Simulation summary

## rutile TiO$_2$ in #136, Os-on-Ti substitution (Os$_{Ti}$), charge +3, spin 1/2, about D2h symmetry, nucleus: Os with 6 O at 1.84 to 1.88 Å, part of the defect and with the most spin
HSE results
remark: transition-metal guests' couplings missed their lab check; much of the isotropic part may be the PAW potential's error; the PAW potential made test molecules' isotropic parts too large; the orbital term is left out, and may be large; the isotropic part lacks core polarization; in a test radical the isotropic part was over 25% off the all-electron value
¹⁸⁹Os isotropic hyperfine coupling constant: -321 MHz